Calculated properties

- PbSO<sub>3</sub> (010) surface in No. 11, thickness t = 8.0 Å: r²SCAN surface energy 0.49 J/m²
- Y3Pd2Al in P4/mmm, (110) surface, 9.8 Å film: r²SCAN surface energy 1.12 J/m²
- In<sub>3</sub>Sb<sub>2</sub> (10-10) surface in No. 164, thickness t = 4.2 Å: GGA-PBEsol surface energy 0.64 J/m²
- Y<sub>2</sub>ScAg (110) surface in No. 123, thickness t = 7.4 Å: r²SCAN+rVV10 surface energy 1.13 J/m²
- Ru2CoNiGe4 in Cm, (010) surface, 5.6 Å film: PET-OMat-S (machine-learned potential) surface energy 1.44 J/m²
- Ti<sub>2</sub>RuAl<sub>3</sub> (10-10) surface in No. 194, thickness t = 8.8 Å: vdW-DF3-opt2 (remark: doubtful: it includes the strain energy of another functional's geometry) surface energy 1.74 J/m²
- K2RuCl4Br2 in I4/mmm, (100)-oriented surface, 10.4 Å film: PET-OMat-S (machine-learned potential) surface energy 0.06 J/m²
- V<sub>3</sub>Mo<sub>2</sub>Cr<sub>4</sub> (10-10) surface in No. 164, thickness t = 10.8 Å: r²SCAN surface energy 3.48 J/m²